Computed values

* NiSi (nickel monosilicide) (Pnma, No. 62), Br bound to the Ni vacancy: PBEsol on rescaled r2SCAN geometries (remark: not checked against measurements; the small cell strains the interstitial, raising its energy) log₁₀ cv for 50% Br trapping at 100 °C (cv in vacancies per host atom) -27.6, log₁₀ cv for 50% Br trapping at 400 °C (cv in vacancies per host atom) -15.5, log₁₀ cv for 50% Br trapping at 800 °C (cv in vacancies per host atom) -9.9
* TiAl (titanium aluminide) (P4/mmm, No. 123), Br bound to the Al vacancy: RPBE on rescaled r2SCAN geometries (remark: not checked against measurements; run without spin, though r2SCAN would give the crystal moments) log₁₀ cv for 50% Br trapping at 100 °C (cv in vacancies per host atom) -58.8, log₁₀ cv for 50% Br trapping at 400 °C (cv in vacancies per host atom) -33.3, log₁₀ cv for 50% Br trapping at 800 °C (cv in vacancies per host atom) -21.5